Formula, Case, Theory, Remark, Result
amorphous HfO2 with 6.7 OH per nm², "MoCl5 adsorbed on a full inhibitor layer of trimethoxy(propyl)silane (bound by Si(nPr)(OMe)3 + H* → SiC5H13O2* + CH4O; 2.5 per nm²), 1.19 nm² cell, gas at 10 Pa", transition-state theory on optB88-vdW//r2SCAN+rVV10, not checked against measurements; one patch of a glass that a learned potential made; with estimated vibrations, "log10 of the fractional coverage of physisorbed or chemisorbed intact molecules in equilibrium with the gas at 400 °C, not counting reactions -7.3"
amorphous SiO2 surface bearing 4.1 OH groups per nm², "dicarbonyl(methylcyclopentadienyl)(nitrosyl)molybdenum adsorbed on a full inhibitor layer of (dimethylamino)trimethylsilane (bound by SiMe3(NMe2) + H* → SiC3H9* + C2H7N; 2.8 per nm²), less one molecule per cell,, A = 1.45 nm², P = 10 Pa", transition-state theory on HSE06-D3(BJ)//r2SCAN+rVV10, not checked against measurements; one patch of a glass that a learned potential made; the slab has a lower form; with estimated vibrations, "log10 of the fractional coverage of physisorbed or chemisorbed intact molecules in equilibrium with the gas at 250 °C, not counting reactions -7.1"